Simulation summary

At the r²SCAN molecular dynamics level, the recoil ejection of W from the surface of p(2×1)-O/W(110) with O at 0.5 ML in 3-fold hollow sites (kick along the outward normal to the W atom, which has 10 W-W and 2 W-O bonds to the surface and lies 1.14 Å below the highest atom, 1.13 nm² cell at 0 K, one trajectory after a recoil of 14.23 eV) shows an instantaneous restoring force experienced by W at time 14.84 fs of 5.45 eV/Å, an instantaneous restoring force experienced by W at time 27.92 fs of 3.11 eV/Å, an instantaneous restoring force experienced by W at time 44.95 fs of 2.90 eV/Å, an instantaneous restoring force experienced by W at time 62.92 fs of 3.74 eV/Å, an instantaneous restoring force experienced by W at time 80.92 fs of 3.89 eV/Å and an instantaneous restoring force experienced by W at time 104.92 fs of 4.11 eV/Å.